First-principles data

DFT-PBE gives the (110) surface plane of AlNiRuTi (space group P4mm) (6.5 Å thick) a mean density of states in a window of roughly ±0.2 eV centred on E_F of 0.501 states/eV per atom. DFT-PBEsol gives a neutral Ir vacancy in LaIr3Ge2 (space group P6/mmm) (36-atom cell, from the pure elements) a formation energy of 1.46 eV. PBE+D3(BJ) gives PtAs2 (platinum diarsenide) (space group P-3m1) a cell parameter a of 3.573 Å and a c of 4.886 Å. r2SCAN+D3(BJ) predicts that CuC2N2S2 (space group P-1) has a mean density of states in a window of roughly ±0.4 eV centred on E_F of 0.246 states/eV per atom. PBEsol+D3 gives the (11-20) surface plane of CuPt-type GaInAs2 (6.2 Å thick) (remark: doubtful: it includes the strain energy of another functional's geometry) a specific surface energy of 0.80 J/m². DFT (LDA) gives NbTaYLaO8 (space group C2) (remark: doubtful) an electron effective mass of 1.43 mₑ. MACE-MPA-0 (machine-learned potential) gives Zn4MgS3O2 (space group Imm2) a B_0 of 78 GPa. PBE+D3(BJ) predicts that Cd_{Ga} in GaIn3Se2S2 (space group Pm) (1/4 substitution) has a M_tot per cell of 0.992 μ_B and a max. atomic spin moment m_s of 0.128 μ_B. DFT-PBE gives Si_{P} (site 2 of 2) in Al4P2AsSb (space group Pm) (12.5% Si doping) (remark: doubtful) a M_tot per cell of 0.005 μ_B and a max. atomic spin moment m_s of 0.001 μ_B. DFT-PBEsol predicts that the (001) surface plane of NiTiSi2 (space group Pmmn) (4.8 Å thick) has a vacuum work function of 3.95 eV. DFT-PBE predicts that the (001) surface plane of Sn4Pt (space group Ccce) (13.1 Å thick) has a mean density of states in a window of roughly ±0.2 eV centred on E_F of 0.494 states/eV per atom. DFT-r2SCAN gives the (110) surface of MgO (space group F-43m) (21.2 Å film) an ionization potential of 5.76 eV. In experiments on MgO (Fm-3m), the ionisation energy is 6.7 eV (MIES). PBE+D3 gives a 2D form of brucite (MgH2O2) (1 layer thick) an electron affinity χ of 0.55 eV. DFT-PBEsol gives Ni2GeSi (space group Pmc21) an E_form of -0.46 eV/atom. DFT (LDA) predicts that a (100) surface slab of Ag2Y3 (~8 Å thick, outermost Ag replaced by Au) has a mean density of states in a window of roughly ±0.2 eV centred on E_F of 1.334 states/eV per atom. DFT-PBEsol predicts that the (10-10) surface plane of ZrN (zirconium nitride) (space group P63/mmc) (8.2 Å thick) (remark: doubtful: it includes the strain energy of another functional's geometry) has a specific surface energy of 2.37 J/m². DFT-r2SCAN gives B1 niobium carbide (remark: doubtful) a mean density of states in a window of roughly ±0.4 eV centred on E_F of 0.351 states/eV per atom. WC predicts that Co_{Au} in face-centered cubic gold (6.25% Co doping) has a mean density of states in a window of roughly ±0.4 eV centred on E_F of 0.477 states/eV per atom, a spin polarization near E_F of -38.46 %, a M_tot per cell of 1.841 μ_B and a max. atomic spin moment m_s of 1.838 μ_B. PBE+D3(BJ) gives a 2D form of Bi4Sb2Te9 (space group C2/m) (1 layer thick) an E_form of -0.10 eV/atom. PET-OMAD-S (machine-learned potential) gives Ga2In3ScN6 (space group Cm) an average volume per atom of 13.9 Å³ per atom. r2SCAN+rVV10 predicts that the (10-11) surface plane of GeSb2Se2Te2 (space group R-3m) (7.1 Å thick) (remark: doubtful: it includes the strain energy of another functional's geometry) has a specific surface energy of 0.31 J/m². HSE06@PBE predicts that Cd2TeSe (space group P-4m2) has a calculated largest spacing between adjacent energy levels near the Fermi level of 1.213 eV and a calculated E_gap (HOMO-LUMO) of 1.213 eV. PET-MAD-S 1.6 (machine-learned potential) predicts that the (11-20) surface plane of CuPt-ordered AlGaAs2 (10.1 Å thick) has a specific surface energy of 0.78 J/m². DFT-PBE gives the (110) surface of Ta2GaAl (space group Pmmm) (9.3 Å film) a vacuum work function of 4.55 eV.